Computed values

## Ge₂O₁₂Y₅ (space group C2/m, monoclinic), F_O (site 3 of 4), 1 out of 24
GGA-PBEsol results
lattice constant a: 12.16 Å
lattice constant b: 5.736 Å
lattice constant c: 7.148 Å
mean distance from the doped site to its 4 nearest neighbours: 2.410 Å
change in volume per atom: 0.039 %

## Ge₂InPd₇ (space group Fmmm, orthorhombic), Si_Ge, 1 out of 6
r²SCAN results
lattice constant a: 5.699 Å
lattice constant b: 5.699 Å
lattice constant c: 19.80 Å
mean distance from the doped site to its 8 nearest neighbours: 2.452 Å
change in volume per atom: -0.654 %

## CSn₃Zr₅ (space group P6₃/mcm, hexagonal), Sb_Sn, 1 out of 12
r²SCAN results
lattice constant a: 8.474 Å
lattice constant c: 5.849 Å
mean distance from the doped site to its 13 nearest neighbours: 3.212 Å
change in volume per atom: -0.180 %

## Ge₂S₃Se₅Sn₂ (space group P3m1, trigonal), Al_Sn (next to 6 Se), 1 out of 6
r2SCAN+D3(BJ) results
lattice constant a: 3.615 Å
lattice constant c: 24.40 Å
mean distance from the doped site to its 6 nearest neighbours: 2.550 Å
change in volume per atom: -1.229 %